Simulation summary

Crystal; Space group; Case; Theory; Remark; Computed direct gap Eg,dir [eV]; measured
HgPbSe2; #160; isolated sheet, 2-layer slab; rev-vdW-DF2; doubtful: the gap is so narrow that the bands may be crossed or inverted; 0.131; -
Ge5STe4; Cm; -; HSE06@PBE; -; 0.591; -
alpha-SnO; -; isolated sheet, 2-layer slab; DFT-LDA; -; 2.098; bulk SnO (P4/nmm): smallest direct gap 2.27 eV
double perovskite TaLa2LiO6; -; (010) facet, 5.8 Å thin film; DFT (PBEsol); -; 3.456; -